Simulation summary

rev-vdW-DF2 run on Rh(Me-amd)(CO)2 adsorbed on Rh(111) precovered with 10.2 O per nm², 1.57 nm² cell, Me-amd: N,N'-dimethylacetamidinate finished: shortest bond from adsorbate Rh to surface Rh = 2.61 Å, shortest bond from adsorbate N to surface Rh = 2.19 Å, shortest bond from adsorbate C to surface Rh = 1.96 Å, longest Rh-N bond length within the adsorbate = 2.11 Å, longest C-N bond length within the adsorbate = 1.48 Å, longest Rh-C bond length within the adsorbate = 2.53 Å